Simulation summary

At the r2SCAN+rVV10 level, the cesium cerium samarium sulfide Cs4CeSm3S8 in R-3m, no. 166 shows a μ_Ce (excl. Sm 4f moments) of 0.99 μB.